Calculated properties

Task: estimate the MACE-MPA-0 (machine-learned potential) result for monoclinic Ba$_3$Cu$_4$O$_8$Sr (Cm, #8) (+1% equibiaxial strain in (010)).
Answer: volume per atom 16.7 Å3/atom